Calculated properties

* AgTbTe₂ [P4̄2₁m, no. 113], (100) facet, 13.9 Å film: HSE06 (remark: not the ground state) net magnetic moment 1.5 μB/atom
* Ni₆PtPd₃Co₆ [Fmm2, no. 42]: r2SCAN net magnetic moment 1.1 μB/atom
* CrLaAs₂, (112̄0)-cut slab, about 8 Å thick (on the ordered crystal's own axes), with Sm for the outermost La: PBEsol net magnetic moment 1.4 μB/atom
* Mn₂SrC₂ [I4/mmm, no. 139], (100) facet, 7.1 Å film: r2SCAN net magnetic moment 0.9 μB/atom
* NiCo₃SiGe [Pmn2₁, no. 31], (100) facet, 3.7 Å film: r2SCAN net magnetic moment 0.9 μB/atom
* MnSeTe [P3m1, no. 156]: r2SCAN+rVV10 net magnetic moment 1.0 μB/atom
* Y2CoZn [P4/mmm], (110) surface, 9.6 Å film: HSEsol net magnetic moment 0.2 μB/atom
* Ga₃Co₄Ta [I4/mmm, no. 139], (100) facet, 10.2 Å film: r2SCAN net magnetic moment 0.4 μB/atom